Calculated properties

perovskite YTiO3 (Pnma, #62), molybdenum replacing titanium, 1 of 8 replaced / DFT (r2SCAN) / net spin magnetization integrated over the cell: 10 μ_B
Li2ThTl2S4 (C2/m, #12), neutral antisite sulfur on the thallium sublattice, 36-atom host supercell / DFT (r2SCAN) / net spin magnetization integrated over the cell: 1 μ_B / highest spin magnetic moment among all atomic sites: 0.204 μ_B
Mn2CoO6, iron replacing manganese in a sheet, doped with 25% iron / HSE03 (remark: not the ground state; doubtful: the cells may be in different spin or electronic states, so their differences needn't come from the stated change) / net spin magnetization integrated over the cell: 11 μ_B
ferroelectric LiTaO3 (R3c, #161), aluminum replacing tantalum, 1 of 8 replaced / mTASK / net spin magnetization integrated over the cell: 2 μ_B / highest spin magnetic moment among all atomic sites: 0.561 μ_B